First-principles data

According to r2SCAN, a dilute Y solute in Sr2CoScAsO3 [P4/nmm] (remark: it replaces Sc) has an enthalpy of dissolution per solute atom at saturation of 0.73 eV and a volume difference relative to the pure host of 10.6 Å³ per solute atom.